First-principles data

| crystal | symmetry | case | method | result |
|---|---|---|---|---|
| monoclinic ZrO2 | P21/c | Cr on Zr's site, charge -1, spin 3/2, about C1 symmetry, nucleus: O with 1 Cr at 2.05 Å and 2 Zr at 2.06 to 2.14 Å, 2.05 Å from the atom with the most spin | DD-PBE0 on HSE06 geometries | isotropic ¹⁷O hyperfine coupling a 3.40 MHz; axial ¹⁷O hyperfine coupling b (A∥ = a + 2b) 1.24 MHz; quadrupole coupling eQVzz/h of ¹⁷O -2.66 MHz; net spin on the atom (in its Voronoi cell) 0.011 electrons |
| ordered Hf0.5Zr0.5O2 | Pc, no. 7 | defect pair of a La substitutional on Zr and a W substitutional on Hf, polar orthorhombic phase, Hf and Zr in alternate (001) planes, charge -3, spin 1, about C1 symmetry, nucleus: O with 1 Hf at 2.02 Å, 1 W at 2.10 Å and 1 La at 2.40 Å, 2.1 Å from the atom with the most spin | PBEsol on HSE06 geometries | isotropic ¹⁷O hyperfine coupling a -0.17 MHz; axial ¹⁷O hyperfine coupling b (A∥ = a + 2b) 2.37 MHz; net spin on the atom (in its Voronoi cell) 0.092 electrons |